DFT results

α-cristobalite SiO2(101) with 4.9 Q³ silanols per nm², reaction O-H* + Ru(EtCp)2 → O-Ru(EtCp)* + EtCpH (Ru(EtCp)2 = bis(ethylcyclopentadienyl)ruthenium) at a full inhibitor layer of (dimethylamino)trimethylsilane (bound by SiMe3(NMe2) + H* → SiC3H9* + C2H7N; 2.5 per nm²), cell footprint 1.63 nm², gas pressure set to 10 Pa; transition-state theory on optB88-vdW//r2SCAN+rVV10 (remark: not checked against measurements; a higher saddle may lie on the way; with estimated vibrations); common logarithm of the net per-site reaction rate in s⁻¹ at 150 °C, competition from other reactions ignored: -38.2; common logarithm of the net per-site reaction rate in s⁻¹ at 250 °C, competition from other reactions ignored: -31.6; common logarithm of the net per-site reaction rate in s⁻¹ at 350 °C, competition from other reactions ignored: -27.0
amorphous InGaZnO4, reaction In-O + H2O → In-OH + H-O of one molecule with one In-O bond, at one 2.19 Å bond picked as typical, with the attacked In bonded to 6 O, and the leaving O to 4 In at angles of 108°, 112° and 139° to the bond; r2SCAN+rVV10 (remark: barely checked against measurements; a learned potential made the glass; probably about 0.2 eV too low, to judge by coupled cluster on molecules; the search is unsure in glasses with a metal; the attacked bond doesn't fully break); energy of the activated complex relative to the free gas and the bare glass: 1.12 eV